First-principles data

compound  case  functional  remark  VBM depth below vacuum [eV]
SnTiS3Se  2D form  DFT (r2SCAN)  doubtful  6.5